Calculated properties

crystal; symmetry; case; theory; remark; result
bare wurtzite ZnO(10-10); -; "Cl atom (in Cl3Si; bonded to Si, and to Zn of the surface; Cl-Si 2.17 Å, Cl-surface Zn 2.42 Å) of the adsorbed product of the step Si2Cl6 → SiCl3* + SiCl3* (SiCl3 = trichlorosilyl), coverage 0.75 per nm²"; PBEsol ΔSCF on r2SCAN+rVV10 geometries; "not checked against measurements; the product may have lower forms"; Cl 2p3/2 binding energy shift relative to Cl bonded to Si in gas-phase Si2Cl6 -1.61 eV
silicon (Si); Fd-3m; Be_i at the core of the undissociated screw dislocation, Burgers vector 1/2⟨110⟩, line along ⟨110⟩, core structure: glide set, reconstructed with a double period, one defect per 15.4 Å of line; HSE06 on r2SCAN geometries; "the same calculation in r2SCAN missed its lab check; the clean core has a lower form, which was corrected for"; "binding energy to the dislocation (positive = attractive) for a mid-gap Fermi level, charge state 0 at the core and +1 in the bulk 0.98 eV; binding energy to the dislocation in charge state +1 (positive = attractive) 0.83 eV; binding energy to the dislocation in charge state 0 (positive = attractive) 1.30 eV"
pristine C54 TiSi2(001); -; "F atom (bonded to C; one of 2 alike) of intact adsorbed CF3, 0.64 nm⁻² coverage"; RPBE ΔSCF on r2SCAN+rVV10 geometries; "its lab check passed, but had no case like this; the thin slab distorts; the surface is metastable, as it has a lower form"; BE(F 1s) relative to the Fermi edge with single-line experimental calibration 687.92 eV
a-InGaZnO (In:Ga:Zn = 1:3:6); -; "Zn atom (bonded to 4 O; 2.14 Å from the defect) at an O vacancy (charge 0; the missing O was bonded to 1 In, 1 Ga and 2 Zn; nearest metals In at 1.6 Å, Ga at 1.9 Å, Zn at 2.1 Å, Zn at 2.1 Å and Zn at 3.5 Å)"; HSE06 on r2SCAN geometries; "such values missed their lab check; a learned potential made the glass"; C_Q(⁶⁷Zn) 43.3 MHz
Ti2CN; I41/amd; Fe migration by the vacancy mechanism, an ordered alloy, on Ti's site, paired with a vacancy of Ti; DFT (r2SCAN); "not checked against measurements; activation energies built on it missed their lab check"; "migration barrier in all three dimensions 3.78 eV; energy of the highest solute–vacancy exchange transition state above the lowest-energy solute–vacancy pair 2.18 eV"
initially bare monoclinic HfO2(-111), then modified (O replaced by S: 3.1 per nm²); -; recoil ejection of S from the surface, kick along the outward normal to the S atom, which has 2 S-Hf bonds to the surface and is outermost, 1.31 nm² cell at 0 K; r2SCAN molecular dynamics; not checked against measurements; "threshold recoil energy 7.77 eV; threshold recoil energy / frozen-atom removal energy 1.09"
elementary step *NH3 → *NH2 + *H on Rh(211) in the presence of 1.7 adsorbed MeCp per nm²; -; supercell area of 1.78 nm²; optB88-vdW//rev-vdW-DF2; "the same calculation in rev-vdW-DF2 missed its lab check on clean surfaces' barriers; the layer has a lower arrangement that the search missed; any barrier to entering the layer is left out"; apparent activation energy relative to the gas-phase reactant 0.01 eV
Ar at the Mo(110)/α-Al2O3(0001) coincidence interface with Al-terminated α-Al2O3; -; substitutional at the Mo site under greatest compression, 0.77 nm² per solute, 11:4 supercell matching, rotation 7.1°, in-plane strain in Al2O3 of 2.4% and -3.9%; DFT (r2SCAN); "not checked against measurements; an idealized interface, with no sites tried inside the Al2O3; the cell's two interfaces act on each other across the thin layer; a lower, rearranged form isn't counted"; segregation energy relative to a substitutional site in bulk Mo (negative = favorable segregation) -2.61 eV